Calculated properties

According to rev-vdW-DF2, CH3CH(CH3)OH* → CH3C(CH3)OH* + H* on Ru(0001) at a MeCp precoverage of 1.9 nm⁻² (cell cross-section 1.59 nm^2) (remark: this method missed its lab check on clean surfaces' barriers; any barrier to entering the layer is left out) has an ETS − E(gas-phase reactant) of 0.14 eV. According to r2SCAN+rVV10//rev-vdW-DF2, the dissociation of adsorbed H2O2 into adsorbed OOH and H on CH2CHCH2-precovered Mo(110) (2.7 CH2CHCH2 per nm²) (cell cross-section 1.12 nm^2) (remark: the same calculation in rev-vdW-DF2 missed its lab check on clean surfaces' barriers; only an estimate, as no saddle converged; a reactant or product has no intact minimum) has an ETS − E(gas-phase reactant) of -0.50 eV. At the r2SCAN+rVV10//rev-vdW-DF2 level, N2H4* → NH2NH* + H* on Cp-precovered Ir(211) (1.6 Cp/nm²) (cell cross-section 1.82 nm^2) (remark: the same calculation in rev-vdW-DF2 missed its lab check on clean surfaces' barriers; any barrier to entering the layer is left out) shows an ETS − E(gas-phase reactant) of -1.23 eV. At the RPBE//rev-vdW-DF2 level, the reaction Rh(EtCp)(chd)* → Rh(cyclo[CH2CHCHCHCHCH])(EtCp)* + H* on Rh(111) precovered with 7.6 CO per nm² (1.57 nm² cell, chd: 1,3-cyclohexadiene) (remark: any barrier to entering the layer is left out; the top lies below the separated reactants or products) shows an ETS − E(gas-phase reactant) of 0.92 eV.